Computed values

orthorhombic Au2SrGeO4 (I222, no. 23) | PBEsol | formation energy: -1.29 eV atom⁻¹